Q: What does binary-encounter-Bethe (BEB) theory on Hartree-Fock orbitals with an ωB97M-V threshold give for gaseous PH2(NCO) (name: (isocyanato)phosphine) (remark: not checked against measurements)?
A: The electron-impact TICS at 10 eV is 0.0126 Å², the electron-impact TICS at 12 eV is 0.320 Å², the electron-impact TICS at 15 eV is 0.997 Å², the electron-impact TICS at 20 eV is 2.47 Å², the electron-impact TICS at 30 eV is 5.02 Å² and the electron-impact TICS at 50 eV is 7.26 Å².

Q: What does binary-encounter-Bethe (BEB) theory on Hartree-Fock orbitals with an ωB97M-V threshold give for gaseous ZrMe4 (name: tetramethylzirconium) (remark: not checked against measurements; Hartree-Fock's electronic state may differ from DFT's)?
A: The electron-impact TICS at 10 eV is 0.238 Å², the electron-impact TICS at 12 eV is 1.29 Å², the electron-impact TICS at 15 eV is 3.12 Å², the electron-impact TICS at 20 eV is 7.43 Å², the electron-impact TICS at 30 eV is 12.9 Å² and the electron-impact TICS at 50 eV is 17.0 Å².

Task: estimate the binary-encounter-Bethe (BEB) theory on Hartree-Fock orbitals with an ωB97M-V threshold result for gaseous Co(CO)3(NO) (name: tricarbonyl(nitrosyl)cobalt) (remark: not checked against measurements; its ionization threshold is unsure; Hartree-Fock's electronic state may differ from DFT's; spin-contaminated).
Answer: electron-impact TICS at 10 eV 0.134 Å², electron-impact TICS at 12 eV 0.427 Å², electron-impact TICS at 15 eV 0.904 Å², electron-impact TICS at 20 eV 2.19 Å², electron-impact TICS at 30 eV 5.84 Å² and electron-impact TICS at 50 eV 9.88 Å²

Task: estimate the binary-encounter-Bethe (BEB) theory on Hartree-Fock orbitals with an ωB97M-V threshold result for gaseous WO2Me (name: methyldioxotungsten) (remark: not checked against measurements; Hartree-Fock's electronic state may differ from DFT's).
Answer: electron-impact TICS at 10 eV 0.0553 Å², electron-impact TICS at 12 eV 0.200 Å², electron-impact TICS at 15 eV 0.765 Å², electron-impact TICS at 20 eV 2.74 Å², electron-impact TICS at 30 eV 5.77 Å² and electron-impact TICS at 50 eV 8.49 Å²